DFT results

r²SCAN predicts that Hg3PF6 [P-31m] has a shortest P–F distance of 1.62 Å and a Hg–Hg nearest-neighbor distance of 2.95 Å. r2SCAN+U gives Ce7IrBr12 [R-3] a shortest Ce–Ir distance of 2.82 Å and a shortest Ce–Br distance of 3.01 Å. r2SCAN+rVV10 predicts that C3H6N2O2S [P21/c] has a shortest H–N distance of 1.01 Å, a shortest C–H distance of 1.09 Å, a shortest C–O distance of 1.22 Å and a shortest C–S distance of 1.77 Å. r²SCAN predicts that CaGeO3 [R-3] has a shortest Ge–O distance of 1.89 Å and a shortest Ca–O distance of 2.24 Å.